Calculated properties

Co9NbTa2 in R-3m was studied in DFT-r2SCAN, where its ΔH_f equals -0.06 eV atom⁻¹.
Within r²SCAN+U, a neutral O-site vacancy (V_O) in NaMn6P7O24 in P21/m is found to have a ΔM_tot per vacancy of 0.00 Bohr magnetons.
Within DFT-r2SCAN, PdRuSc2 in P4/mmm is found to have an average volume per atom of 17.0 Å³/atom.
Within DFT-r2SCAN, Zn2MgO3 in Immm is found to have a ΔH_f of -1.73 eV atom⁻¹.